Computed values

With transition-state theory on rev-vdW-DF2//r2SCAN+rVV10, we obtain for MoCl5 adsorbed on a full inhibitor layer of 3-hexyne (bound by hexyne → C6H9* + ½ H2; 2.7 per nm²), less one molecule per cell, on bare Cu(111) (1.48 nm² cell, gas at 10 Pa) (remark: not checked against measurements; the inhibitors move aside, over an unknown barrier; with estimated vibrations) a log10 of the equilibrium fractional coverage by the intact molecule, ignoring reactions (400 °C) of 0.0.
With transition-state theory on r2SCAN+rVV10, we obtain for MoO2Cl2 adsorbed on a full inhibitor layer of acetic acid (bound by AcOH + OH* → C2H3O2* + H2O; 4.5 per nm²) on hydroxylated m-ZrO2(-111) surface (4.5 bridging OH/nm²) (1.33 nm² slab cell, gas phase at 10 Pa) (remark: not checked against measurements; with estimated vibrations) a log10 of the equilibrium fractional coverage by the intact molecule, ignoring reactions (400 °C) of -0.8.
With transition-state theory on rev-vdW-DF2//r2SCAN+rVV10, we obtain for ZrCl4 adsorbed on a full inhibitor layer of butanethiol (bound by BuSH → C4H9* + S* + ½ H2; 2.7 per nm²) on bare W(110) (1.48 nm² cell, gas at 10 Pa) (remark: not checked against measurements; with estimated vibrations) a log10 of the equilibrium fractional coverage by the intact molecule, ignoring reactions (250 °C) of -6.3.
Calculations on MoCl5 adsorbed on a full inhibitor layer of acetylacetone (enol) (bound by Hacac → C5H7O2* + ½ H2; 2.4 per nm²), less one molecule per cell, on bare Pt(111) surface (1.67 nm² slab cell, gas phase at 10 Pa) with transition-state theory on r2SCAN+rVV10 (remark: not checked against measurements; with estimated vibrations) yield a log10 of the equilibrium fractional coverage by the intact molecule, ignoring reactions (400 °C) of 0.0.
With transition-state theory on r2SCAN+rVV10, we obtain for tricarbonyl(trimethylenemethane)ruthenium adsorbed on a full inhibitor layer of acetylacetone (enol) (bound by Hacac → C5H7O2* + ½ H2; 3.4 per nm²) on pristine TiN(100) (1.78 nm² slab cell, gas phase at 10 Pa) (remark: not checked against measurements; its electronic state is in doubt; with estimated vibrations) a log10 of the equilibrium fractional coverage by the intact molecule, ignoring reactions (250 °C) of -10.0.
Calculations on MoCl5 adsorbed on a full inhibitor layer of 3-hexyne (bound by hexyne + H* → C6H11*; 2.7 per nm²), less one molecule per cell, on a-MoO3 with 4.1 OH/nm² (Mo native oxide model) (1.46 nm² slab cell, gas phase at 10 Pa) with transition-state theory on r2SCAN+rVV10 (remark: not checked against measurements; one patch of a glass that a learned potential made; with estimated vibrations) yield a log10 of the equilibrium fractional coverage by the intact molecule, ignoring reactions (400 °C) of -8.5.
With transition-state theory on optB88-vdW//r2SCAN+rVV10, we obtain for (1-ethyl-1,4-cyclohexadiene)(ethylbenzene)ruthenium adsorbed on methylated a-SiO2 slab modeling SiOCH, bearing 2.8 Si-CH3 groups and 1.4 OH groups per nm² (1.45 nm² slab cell, gas phase at 10 Pa) (remark: not checked against measurements; one patch of a glass that a learned potential made; the slab may have a lower form) a log10 of the equilibrium fractional coverage by the intact molecule, ignoring reactions (250 °C) of -4.6.
With transition-state theory on optB88-vdW//r2SCAN+rVV10, we obtain for bis(ethylcyclopentadienyl)ruthenium adsorbed on a full inhibitor layer of HCOOH (bound by HCOOH + NH2* → CHO2* + NH3; 4.3 per nm²) on NH2/NH-terminated amorphous Si3N4 (4.3 NH2/nm², 4.3 NH/nm²) (1.16 nm² slab cell, gas phase at 10 Pa) (remark: not checked against measurements; one patch of a glass that a learned potential made; the slab has a lower form; with estimated vibrations) a log10 of the equilibrium fractional coverage by the intact molecule, ignoring reactions (250 °C) of -2.5.
With transition-state theory on r2SCAN+rVV10, we obtain for tetrakis(dimethylamido)hafnium adsorbed on a full inhibitor layer of ethanol (bound by EtOH + OH* → C2H5O* + H2O; 5.4 per nm²), less one molecule per cell, on a-Al2O3 (7.2 OH/nm²) (1.11 nm² slab cell, gas phase at 10 Pa) (remark: not checked against measurements; one patch of a glass that a learned potential made; the slab has a lower form; with estimated vibrations) a log10 of the equilibrium fractional coverage by the intact molecule, ignoring reactions (250 °C) of -7.7.
Calculations on HfCl4 adsorbed on a full inhibitor layer of (dimethylamino)trimethylsilane (bound by SiMe3(NMe2) + H* → SiC3H9* + C2H7N; 2.7 per nm²), less one molecule per cell, on a-WO3 surface (4.1 OH nm⁻²) representing the native oxide of tungsten (1.46 nm² slab cell, gas phase at 10 Pa) with transition-state theory on rev-vdW-DF2//r2SCAN+rVV10 (remark: not checked against measurements; one patch of a glass that a learned potential made; with estimated vibrations) yield a log10 of the equilibrium fractional coverage by the intact molecule, ignoring reactions (250 °C) of -5.1.
Calculations on tetrakis(dimethylamido)titanium adsorbed on bare Ru(0001) (1.01 nm² cell, gas at 10 Pa) with transition-state theory on optB88-vdW//r2SCAN+rVV10 (remark: not checked against measurements; crowded by its periodic images) yield a log10 of the equilibrium fractional coverage by the intact molecule, ignoring reactions (250 °C) of 0.0.
Calculations on butanethiol adsorbed on GaN(0001) with a mixed 3:1 OH:H2O termination, one group on every top Ga atom (1.05 nm² slab cell, gas phase at 10 Pa) with transition-state theory on HSE06-D3(BJ)//r2SCAN+rVV10 (remark: not checked against measurements; the polar slab has an unscreened field; the slab has a lower form) yield a log10 of the equilibrium fractional coverage by the intact molecule, ignoring reactions (250 °C) of -7.5.
Calculations on tricarbonyl(trimethylenemethane)ruthenium adsorbed on a full inhibitor layer of acetic acid (bound by AcOH + OH* → C2H3O2* + H2O; 3.9 per nm²), less one molecule per cell, on a-Ta2O5 (4.7 OH/nm²) (1.27 nm² slab cell, gas phase at 10 Pa) with transition-state theory on rev-vdW-DF2//r2SCAN+rVV10 (remark: not checked against measurements; one patch of a glass that a learned potential made; the slab has a lower form; with estimated vibrations) yield a log10 of the equilibrium fractional coverage by the intact molecule, ignoring reactions (250 °C) of -4.8.
With transition-state theory on ωB97M-V//r2SCAN+rVV10, we obtain for (dimethylamino)trimethylsilane adsorbed on NH2/H-terminated Si(100)-(2×1) (one of each per dimer, all NH2 on the same side of the dimer row) (1.18 nm² slab cell, gas phase at 10 Pa) (remark: not checked against measurements) a log10 of the equilibrium fractional coverage by the intact molecule, ignoring reactions (250 °C) of -8.0.
With transition-state theory on r2SCAN+rVV10, we obtain for bis(cyclopentadienyl)dihydridomolybdenum adsorbed on a full inhibitor layer of acetylacetone (enol) (bound by Hacac → C5H7O2* + ½ H2; 3.3 per nm²) on bare Mo(110) (1.54 nm² cell, gas at 10 Pa) (remark: not checked against measurements; with estimated vibrations) a log10 of the equilibrium fractional coverage by the intact molecule, ignoring reactions (250 °C) of -8.1.
With transition-state theory on rev-vdW-DF2//r2SCAN+rVV10, we obtain for (tert-butyl)(dimethylamino)dimethylsilane adsorbed on a-HfO2 (6.7 OH/nm²) (1.19 nm² slab cell, gas phase at 10 Pa) (remark: not checked against measurements; one patch of a glass that a learned potential made) a log10 of the equilibrium fractional coverage by the intact molecule, ignoring reactions (250 °C) of -6.7.